V2CuAl [P4/mmm]
functional: PET-OMat-S (machine-learned potential)
remark: without LO-TO splitting
maximum zone-center phonon frequency (no LO-TO splitting): 341 cm-1

GaBNP [Pmc2_1]
functional: GGA-PBEsol
atomic volume: 11.7 Å^3/atom

GeO2 [Pa-3]
functional: HISS
computed band gap E_g: 4.70 eV
experiment: GeO2 (rutile, P42/mnm): band gap = 4.68 eV

TaAl2 [P4/nmm]
functional: r2SCAN+SOC
N(E) within ~0.2 eV of E_F: 0.731 states/eV per atom

Mo2Si3C5 [R3m], uniaxially strained by -1.5% along [0001]
functional: GGA-PBEsol
N(E) within ~0.2 eV of E_F: 0.336 states/eV per atom
E_strain: 3.306 meV atom⁻¹
axial stress under uniaxial loading (tensile positive): -6.311 GPa

CdZn4SSe4 [I-4m2]
functional: WC
effective mass of electrons: 0.10 m₀

Sr4ZrPb3O12 [P-1], (010) in-plane biaxial strain of -1.6%
functional: r2SCAN meta-GGA
atomic volume: 14.2 Å^3/atom

MnFe3Al6 [Amm2]
functional: AM05
remark: doubtful: it includes the strain energy of another functional's geometry
mixing enthalpy with respect to I4/mmm Fe2Al3 and I4/mmm Mn2Al3: 7.147 meV atom⁻¹